{"formula": "monoclinic (C4H8O2)(C2Cl2)", "sg": "C2/m", "xc": "r2SCAN+D4", "net magnetic moment μ [μB/atom]": 0.0}
{"formula": "tetragonal Ag2BaGeS4", "sg": "I-42m", "xc": "DFT-HSE06", "calculated Eg^dir [eV]": 2.17}